Simulation summary

wurtzite GaN with Be on 25% of the cation sites and Ge on 25% of the cation sites (stress-free, one quasi-random Ga24Be12Ge12N48 cell, uniform polarization reversal through the layered hexagonal structure) was studied in PBEsol (remark: the same calculation in r2SCAN+rVV10 missed its lab check; real films switch at far lower fields), where its intrinsic E_c from the steepest slope of the path (forward) equals 37.5 MV/cm and its E_c,int from the path's maximum slope, backward direction equals 37.8 MV/cm.
Within PBEsol, Ca/Si co-substituted wurtzite AlN with cation-site fractions of 16.7% Ca and 16.7% Si ((0001)-oriented film at +1% epitaxial strain, biaxial, one Al32Ca8Si8N48 special quasirandom structure, uniform switching through the hexagonal layered (h-BN-type) phase) (remark: the same calculation in r2SCAN+rVV10 missed its lab check; real films switch at far lower fields) is found to have an intrinsic E_c from the steepest slope of the path (forward) of 34.1 MV/cm and an E_c,int from the path's maximum slope, backward direction of 35.2 MV/cm.
HfO2:Ti (Pca2₁, Ti on 12.5% of cation sites) ((001)-oriented film at -2% epitaxial strain, biaxial, one Hf28Ti4O64 special quasirandom structure, uniform switching in which polar layers become spacers and vice versa) was studied in r2SCAN (remark: the same calculation in r2SCAN+rVV10 missed its lab check; real films switch at far lower fields), where its intrinsic E_c from the steepest slope of the path (forward) equals 18.3 MV/cm and its E_c,int from the path's maximum slope, backward direction equals 17.0 MV/cm.
Within LDA, polar orthorhombic (Pca21) HfO2 with Sc on 6.25% of the cation sites and compensating vacancies on 1.56% of the O sites ((111) film at -2% biaxial strain, one quasi-random Hf30Sc2O63 cell, uniform polarization reversal with the polar and spacer layers swapping roles) (remark: the same calculation in r2SCAN+rVV10 missed its lab check; real films switch at far lower fields) is found to have an intrinsic E_c from the steepest slope of the path (forward) of 13.3 MV/cm and an E_c,int from the path's maximum slope, backward direction of 11.9 MV/cm.
Ga,P-codoped polar orthorhombic Hf0.5Zr0.5O2 (Pca2₁) with 3.12% Ga and 3.12% P on the cation sites (σ = 0, one Hf15Zr15GaPO64 SQS supercell, coherent polarization reversal with polar/spacer layer exchange) was studied in r2SCAN (remark: the same calculation in r2SCAN+rVV10 missed its lab check; another path to the same state is lower; real films switch at far lower fields), where its intrinsic E_c from the steepest slope of the path (forward) equals 27.7 MV/cm and its E_c,int from the path's maximum slope, backward direction equals 24.0 MV/cm.
Mg/Si co-substituted wurtzite AlN with cation-site fractions of 16.7% Mg and 16.7% Si ((0001)-oriented film at 0% epitaxial strain, biaxial, one Al32Mg8Si8N48 special quasirandom structure, uniform switching through the hexagonal layered (h-BN-type) phase) was studied in r2SCAN (remark: the same calculation in r2SCAN+rVV10 missed its lab check; real films switch at far lower fields), where its intrinsic E_c from the steepest slope of the path (forward) equals 39.3 MV/cm and its E_c,int from the path's maximum slope, backward direction equals 39.4 MV/cm.
polar orthorhombic (Pca21) ZrO2 with Ti on 12.5% of the cation sites ((001) film at -2% biaxial strain, one quasi-random Zr28Ti4O64 cell, uniform polarization reversal with the polar and spacer layers swapping roles) was studied in LDA (remark: the same calculation in r2SCAN+rVV10 missed its lab check; real films switch at far lower fields), where its intrinsic E_c from the steepest slope of the path (forward) equals 11.3 MV/cm and its E_c,int from the path's maximum slope, backward direction equals 10.9 MV/cm.
Cd-substituted wurtzite ZnS (25% cation-site substitution) (zero pressure, single Zn36Cd12S48 SQS realization, uniform (no nucleation or domain walls) switching through the layered hexagonal structure) was studied in r2SCAN+rVV10 (remark: this method missed its lab check; real films switch at far lower fields), where its intrinsic E_c from the steepest slope of the path (forward) equals 33.7 MV/cm and its E_c,int from the path's maximum slope, backward direction equals 33.3 MV/cm.